Computed values

HSE run on La5In3O (Fmmm), Sn substituting for In (9-fold site), 1 in 12 finished: ΔE_sub = -0.8 eV
DFT-LDA run on tetragonal GeLa2Ni4Si3 (P-4m2), neutral Ge_Si (4-fold site), supercell size: 30 atoms, reference: pure elements (remark: doubtful: it includes the strain energy of another functional's geometry) finished: defect formation energy = 0.2 eV
MACE-MPA-0+D3(BJ) (machine-learned potential) run on orthorhombic SSe2Sr3 (Immm) finished: VRH shear modulus G = 31.26 GPa, VRH Young's modulus = 76.90 GPa, Poisson's ratio from the Hill-averaged bulk and shear moduli = 0.230, polycrystalline P-wave velocity = 4.543 km s⁻¹, transverse elastic wave velocity in the polycrystal = 2.690 km s⁻¹, Debye temperature from elastic constants = 288.7 K
DFT-LDA run on Sn4BiTe5 (I4/m), (110) surface, 7.0 Å film finished: electron work function = 4.0 eV
DFT-LDA run on trigonal MgPbSe3Sn (P3m1) (remark: doubtful: it includes the strain energy of another functional's geometry) finished: formation energy = -0.8 eV/atom
PBEsol+D3(BJ) run on GaBP2 (P3m1), Si substituting for B (site 2 of 2), 1 in 8 finished: calculated energy gap between occupied and unoccupied states = 0.000 eV
HSE run on cubic CrFrN2 (Fd-3m), Mn_Cr, 1 in every 8 substituted (remark: doubtful: it includes the strain energy of another functional's geometry) finished: ΔE_sub = 1.5 eV
PET-MAD-S 1.6 (machine-learned potential) run on BaSr2Ca3 (P4/mmm), (110) surface, 13.0 Å film (remark: doubtful: the cells may differ in a second way, such as a distortion that only some of them made, so their differences needn't come from the stated change) finished: surface energy σ = 0.4 J/m²
GGA-PBEsol run on WMo5N6 (R32), Sb substituting for Mo (site 1 of 3), 1 in 20 finished: ΔE_sub = 3.9 eV
vdW-DF-cx run on rhombohedral Ag3Mg4 (R-3), neutral V_Mg (next to 6 Ag and 8 Mg), Ag-rich environment, 28 atoms per supercell (remark: doubtful: it includes the strain energy of another functional's geometry) finished: defect formation energy = 0.0 eV
r²SCAN run on Bi2S3Sb2Te3, two-dimensional (2D) nanosheet finished: a-axis lattice constant = 4.156 Å, b-axis length = 7.212 Å, separation of the outermost nuclei along the surface normal = 7.587 Å
r²SCAN+SOC run on InGa2B2P5 (R3m) finished: calculated widest band gap in the vicinity of the Fermi level = 0.327 eV, calculated energy gap between occupied and unoccupied states = 0.327 eV
r²SCAN+rVV10 run on trigonal SSe7Sn3Ti (P3m1), Sc_Ti, 1 in every 4 substituted finished: a-axis lattice constant = 3.763 Å, unit-cell edge length c = 24.44 Å, average nearest-neighbor distance at the 6-coordinate dopant site = 2.689 Å, change in average atomic volume = 0.181 %
GGA-PBEsol run on orthorhombic Cu2FeSe4Si (Fmm2) (remark: not the ground state) finished: calculated band gap = 0.0 eV
AM05 run on monoclinic Al2Ga3N4P (Cm), neutral P_Ga (site 3 of 3), calculated in a cell of 30 atoms finished: calculated widest band gap in the vicinity of the Fermi level = 0.708 eV, calculated energy gap between occupied and unoccupied states = 0.708 eV
GGA-PBEsol run on orthorhombic AgAu4Cu2 (Pbam), Pd_Au (12-fold site), 1 in every 16 substituted finished: ΔE_sub = -0.2 eV
rVV10 run on orthorhombic CuMnTe3Y (Cmcm), Fe_Mn, 1 in every 6 substituted finished: mean density of states in a window of roughly ±0.4 eV centred on EF = 0.369 states/eV per atom, DOS spin polarization near EF = -8.57 %, total spin magnetic moment of the cell = 26.85 μB, largest atomic spin magnetic moment = 4.092 μB
r²SCAN+rVV10 run on SrNi2TeO6 (R3), neutral Ni vacancy (site 2 of 2), 40-atom cell finished: calculated widest band gap in the vicinity of the Fermi level = 1.365 eV, calculated energy gap between occupied and unoccupied states = 0.148 eV
HSE run on tetragonal AlCuRh14 (P4/mmm), neutral V_Rh (site 2 of 5), supercell size: 32 atoms, reference: pure elements (remark: doubtful: it includes the strain energy of another functional's geometry) finished: defect formation energy = 2.4 eV
BEEF-vdW run on hexagonal Al3IrTa2 (P6_3/mmc) (remark: doubtful: it includes the strain energy of another functional's geometry) finished: formation energy = -0.6 eV/atom
DFT-LDA run on orthorhombic GeSi2Sn (Pmm2) finished: mean density of states in a window of roughly ±0.4 eV centred on EF = 0.136 states/eV per atom
GGA-PBEsol run on AgIn4 (I4/mmm), (110) surface, 9.3 Å film finished: electron work function = 4.1 eV
SevenNet-l3i5+D3(BJ) (machine-learned potential) run on monoclinic GaIn3S2Se2 (Cm), neutral V_In (next to 1 In, 2 S and 1 Se), supercell size: 24 atoms, reference: pure elements finished: defect formation energy = 2.4 eV
DFT-LDA run on Ba4Bi2S (I4/mmm) finished: V/N = 42 Å³/atom
HSE run on hexagonal CMoNNb (P-6m2), Mn_Mo, 1 in every 8 substituted finished: mean density of states in a window of roughly ±0.4 eV centred on EF = 0.276 states/eV per atom
PET-OMat-S (machine-learned potential) run on tetragonal Bi2F2OSr2Ti2(100) surface (I4/mmm), thickness t = 6.1 Å finished: surface energy σ = 0.7 J/m²
r²SCAN run on monoclinic CoGe8NiPd2 (C2) finished: average distance from Co to its 9 nearest neighbors = 2.516 Å, average distance from Pd to its 9 nearest neighbors = 2.599 Å
HSE run on monoclinic Ca2Hf3O8 (C2/m) finished: calculated band gap = 5.9 eV
HSE run on tetragonal cesium strontium chloride finished: formation energy = -2.5 eV/atom
PET-OMAD-S (machine-learned potential) run on hexagonal Ag2LaMg (P6_3/mmc), Au_Ag, 1 in every 16 substituted finished: ΔE_sub = -1.1 eV
SevenNet-l3i5 (machine-learned potential) run on orthorhombic Co2Te2Y7 (Imm2), Se_Te (8-fold site), 1 in every 6 substituted finished: ΔE_sub = -0.5 eV
r²SCAN+D3(BJ) run on trigonal HfPt2S3Se3 (P3m1), Bi_Se (site 2 of 3), 1 in every 12 substituted finished: a-axis lattice constant = 3.632 Å, unit-cell edge length c = 16.66 Å, average nearest-neighbor distance at the 3-coordinate dopant site = 3.021 Å, change in average atomic volume = 0.767 %